Mg8AlSn7As16 (I-4, No. 82)
functional: HSEsol
mass density: 4.38 g cm⁻³
energy above the lowest-energy combination of other phases: 37 meV/atom